F diffusion into the Si-terminated C49-TiSi₂(021) surface, axes a < c < b, 1.2 F atoms/nm², from its most stable site up to 2.37 Å deep to that 2.37 to 4.73 Å deep | rev-vdW-DF2 (remark: not checked against measurements; the real surface would probably be partly covered by its own adatoms; a host atom moved far off its site; metastable, as a structure with a displaced host atom lies lower; a lower route may have been missed) | overall barrier (without zero-point energy): 1.07 eV | zero-point correction to the barrier: 0 eV | rate prefactor (300 °C): 3.7e+12 s⁻¹